Simulation summary

[r2SCAN on HSE06 geometries] MgO in Fm-3m, Hg on Mg's site, charge -1, spin 1/2, about Oh symmetry, nucleus: Mg with 6 O at 2.08 to 2.10 Å, 5.95 Å from the atom with the most spin, mean of 12 alike (remark: the isotropic part lacks core polarization): ²⁵Mg isotropic hyperfine coupling constant = -0.93 MHz, ²⁵Mg axial hyperfine parameter b (A∥ = a + 2b) = -0.02 MHz